First-principles data

| formula | space group | method | result |
|---|---|---|---|
| Sr₂Pt₃O₈ (strontium platinum oxide) | R3̄m | r2SCAN | Pugh's ratio B/G 3.08; vl 4.78 km s⁻¹; transverse elastic wave velocity vt 2.28 km s⁻¹; mean sound velocity vm 2.56 km s⁻¹; Debye temp. 314 K; κ_min 0.88 W/m-K |
| AgMnBr5 | P1 | r2SCAN+U+rVV10 shifted to the HSE06 gap | n∞ 3.03; high-frequency dielectric constant ε∞ 9.18; RI at 589 nm 1.85; long-wavelength Δn 0.761; Δn(589 nm) 0.969; E_onset (direct absorption, α = 1/μm) 0.93 eV |
| ScMoNi6 | Pmm2 | r2SCAN | nearest-neighbour Ni–Ni distance 2.41 Å; nearest-neighbour bond length d(Mo–Ni) 2.53 Å; nearest-neighbour bond length d(Sc–Ni) 2.55 Å |
| CsHgPdF₅ (cesium mercury palladium fluoride) | Imma | r2SCAN | avg. Bader vol. (Cs) 35.7 Å3; avg. Bader vol. (Hg) 18.5 Å3; avg. Bader vol. (Pd) 18.3 Å3; avg. Bader vol. (F) 15.0 Å3 |
| C₂H₇FeO₈P | P2₁/c | r2SCAN+U+rVV10 | in-plane electron mass 14 m₀; me* (DOS) 9.1 m₀; effective density of states in the conduction band at 300 K 6.8e+20 cm^-3; energy of the next same-spin conduction band above the lowest conduction band 0.01 eV; ΔE from CBM to opposite-spin CBM 0.05 eV; DOS effective mass m*_DOS (holes) 29 m₀ |
| Sr₃Ti₂TaO₉ (strontium titanium tantalum oxide) | P3̄m1 | r2SCAN+U | formation energy -3.42 eV atom⁻¹ |
| B19 CdAu | Pmma | r2SCAN | interband contribution to ε2 at 0.5 eV 20; interband contribution to ε2 at 0.75 eV 20; interband contribution to ε2 at 1 eV 25; interband contribution to ε2 at 1.25 eV 18; interband contribution to ε2 at 1.5 eV 16; interband contribution to ε2 at 2 eV 16 |
| Zr-Ni-Cu compound ZrNiCu | I4mm | r2SCAN | Zr-4d N(EF) per eV per Zr atom 0.57; Ni-3d N(EF) per eV per Ni atom 0.31; Cu-3d N(EF) per eV per Cu atom 0.044 |